[DFT-HSE06] niobium ruthenium telluride (Nb2RuTe4) (C2/m), (1 1 0)-oriented surface, d_slab = 10.6 Å (remark: doubtful): conduction band minimum below the vacuum level = 4.54 eV
[SOGGA] Ca4N2ClI (R-3m), (11-20)-oriented surface, d_slab = 5.5 Å: conduction band minimum below the vacuum level = 2.37 eV
[HSEsol+SOC] Ag2GeTe3 (Cc), (010) surface, 13.3 Å film: conduction band minimum below the vacuum level = 4.53 eV
[DFT-r2SCAN] potassium manganese oxide (KMnO4), (001)-oriented film, around 11 angstroms thick, outermost oxygen swapped out for sulfur: conduction band minimum below the vacuum level = 5.72 eV